HSE12s predicts that Ir at the Pt position (Ir$_{Pt}$) in PtPdF$_5$ (C2/c, no. 15) (1 of 4 replaced) (remark: doubtful) has a net spin moment of the cell of 1 μB.
r²SCAN+D3(BJ) predicts that Ge at the Ga position (Ge$_{Ga}$) (next to 1 In and 3 Se) in In$_4$Ga$_2$TeSe$_5$ (P3m1, no. 156) (1 of 6 replaced) (remark: doubtful: the moment doesn't fit the electron count, so bands are partly filled on this k-mesh) has a net spin moment of the cell of 0.876 μB and a largest spin moment on one atom of 0.146 μB.
DFT (PBEsol) predicts that C substituting for N in Zn2GeSiN4 (I-42m) (1 in 16) (remark: doubtful: the k-mesh, or the interpolation on it, may be too coarse) has a net spin moment of the cell of 0.500 μB and a largest spin moment on one atom of 0.163 μB.
Hartree-Fock gives a neutral Nb interstitial in Cu3NbS2Te2 (Cmm2) (32-atom cell) a net spin moment of the cell of 1 μB and a largest spin moment on one atom of 1.621 μB.
DFT (PBEsol) gives Ni at the Cr position (Ni$_{Cr}$) in Rb$_2$CrH$_5$ (P4/mmm, no. 123) (1 of 4 replaced) (remark: not the ground state) a net spin moment of the cell of 10 μB and a largest spin moment on one atom of 2.434 μB.
DFT (PBEsol) predicts that Ga substituting for Ge (site 2 of 2) in HfZrGe2O8 (Pm) (1 in 8) (remark: doubtful) has a net spin moment of the cell of 0.253 μB and a largest spin moment on one atom of 0.016 μB.
DFT (r2SCAN) predicts that Pb at the In position (Pb$_{In}$) (4-fold site) in a sheet of ZnIn$_2$S$_4$ (ZIS) (1 of 8 replaced) (remark: doubtful: the moment doesn't fit the electron count, so bands are partly filled on this k-mesh) has a net spin moment of the cell of 0.556 μB and a largest spin moment on one atom of 0.096 μB.
DFT (PBEsol) predicts that Ag at the Cd position (Ag$_{Cd}$) in Cd$_2$Zn$_3$O$_5$ (Imm2, no. 44) (1 of 6 replaced) has a net spin moment of the cell of 0.930 μB and a largest spin moment on one atom of 0.238 μB.